Computed values

HSE06 ΔSCF on r2SCAN+rVV10 geometries run on hydroxylated monoclinic ZrO2(-111) surface (4.5 bridging OH/nm²), surface Zr atom (bonded to 6 O, and to Br of the adsorbate; 1.7 Å below the adsorbate-free surface's top heavy atom) beside reacted HBr (split into Br (on Zr) and H (on O)), coverage 0.75 per nm² (remark: its lab check passed, but had no case like this; its calibration, in a metal, may not carry over; other products may be lower; less sure for a transition metal in a compound) finished: zirconium 3d5/2 ionisation energy referred to the adsorbate-free surface's vacuum level after calibration against a single measured line = 186.22 eV